Simulation summary

At the PBEsol level, tetragonal InBiGaAlSb4 [I-4] (remark: doubtful: the cell and its end members may not have kept one structure) shows an energy relative to the composition-weighted average of In2GaAlSb4 and Bi2GaAlSb4 in their I-42m forms of 21.18 meV/atom.